Calculated properties

Formula & Space group & Case & Theory & Remark & Result \\
\hline
thermal MoSi2 ALD on the Si termination of hexagonal MoSi2(10-11) with MoCl5 in the first half-cycle and SiH3CH3 in the second & - & doses: 10 Pa for 2 s then 100 Pa for 10 s, with 5 s purges & a mean-field microkinetic model on rev-vdW-DF2 (worse than guessing on published processes) & this model missed its lab check; some by-products' volatility is assumed; saturation is unsure, as dense layers rebuild the surface; no growth of MoSi2, with solid C favoured; that may be false, as this functional puts deposition too far uphill; not yet steady & net Mo growth per cycle (200 °C) 0.00 atoms/nm²; net Si growth per cycle (200 °C) -0.030 atoms/nm² \\
α-Al2O3 & R-3c, no. 167 & Cd incorporated on the Al sublattice, charge +1, spin 1, about C3 symmetry, nucleus: O with 4 Al at 1.86 to 1.98 Å, 2.6 Å from the atom with the most spin, mean of 3 alike & hybrid DFT (HSE06) & - & principal ¹⁷O hyperfine value (smallest in size) 0.69 MHz; principal ¹⁷O hyperfine value (middle in size) 0.73 MHz; principal ¹⁷O hyperfine value (largest in size) -8.65 MHz; core-polarization part of the isotropic ¹⁷O hyperfine coupling 2.55 MHz \\
(OH + H)/Ge(100)-(2×1) (one pair per dimer, all OH on one side of the row) & - & O atom (in HO4Ru; bonded to Ru, and to Ge of the surface) of reacted RuO4 (turned into HO4Ru (with H from the slab, on Ge)), adsorption density 0.78 nm⁻² & r2SCAN on r2SCAN+rVV10 geometries & other products may be lower & Bader charge of O (ground state) -1.03 e; Bader charge of O (with the core hole, counting its charge) -0.68 e; adsorbate's gain of Bader electrons with the core hole (which overstates the charge transfer) 0.41 \\
thermal ALD of CuAl on Al/Cu-terminated η2-CuAl(001) (axes b < c < a) from Cu(acac)2, then Al(C2H5)3 & - & doses: 10 Pa for 2 s then 100 Pa for 10 s, with 5 s purges, acac: acetylacetonate & a mean-field microkinetic model on r2SCAN+rVV10//rev-vdW-DF2 (worse than guessing on published processes) & this model missed its lab check; growth from the precursor alone may be false; the precursor already loosens a ligand as it lands; the model has no sink for the precursor's carbon, so any that stays limits growth; saturation is unsure, as dense layers rebuild the surface; no growth of CuAl, with solid C favoured; that may be false, as this functional puts deposition too far uphill; the co-reactant alone keeps depositing its own metal & net Al growth per cycle (300 °C) 0.00 atoms/nm²; net Cu growth per cycle (300 °C) 0.00 atoms/nm²; net Al growth per cycle (400 °C) 0.00 atoms/nm²; net Cu growth per cycle (400 °C) 0.0079 atoms/nm² \\
thermal ALD of TiSi on Si-terminated TiSi(210) (axes b < c < a) from Ti(CH3)2Cp2, then SiH3CH3 & - & doses: 10 Pa for 2 s then 100 Pa for 10 s, with 5 s purges & a mean-field microkinetic model on RPBE//rev-vdW-DF2 (worse than guessing on published processes) & this model missed its lab check; growth from the precursor alone may be false; the model has no sink for the precursor's carbon, so any that stays limits growth; no growth of TiSi, with solid SiC favoured; that may be false, as this functional puts deposition too far uphill & net Si growth per cycle (200 °C) 0.00 atoms/nm²; net Ti growth per cycle (200 °C) 0.00 atoms/nm²; net Si growth per cycle (300 °C) 0.00 atoms/nm²; net Ti growth per cycle (300 °C) 0.00 atoms/nm² \\
bare monoclinic ZrO2(001) & - & etch step *ZrBr2 + HBr(g) → *ZrBr2-Br + H (on 1 O), where Br is shared with Zr (HBr splitting its H-Br bond; once the site has reacted with 2 HBr), 1.07 nm² cell & rev-vdW-DF2//r2SCAN+rVV10 & not checked against measurements; other bonds change too; the product isn't quite the equation's; the surface is metastable, as it has a lower form & reaction energy (from the separated reactants to the product) 0.70 eV \\
HNMe2 adsorbed on α-quartz SiO2(10-10) with 7.6 vicinal silanols per nm² & - & molecularly adsorbed at 0.76 per nm² & rev-vdW-DF2//r2SCAN+rVV10 & the same calculation in r2SCAN+rVV10 missed its lab check; at best metastable, as a reacted form is lower in r2SCAN+rVV10 & adsorption energy (negative if bound) -0.84 eV \\
MgO & Fm-3m & Ga on Mg's site next to a vacancy of Mg, in its lowest form at each charge & HSEsol & not checked against measurements & relaxation volume (charge 0) -0.5 Å³ \\